Compound	Symmetry	Theory	Adsorption energy of intact N2 (r²SCAN) [eV]
SmAgSi(11-21) slab	P-62m, hexagonal	r2SCAN	-0.38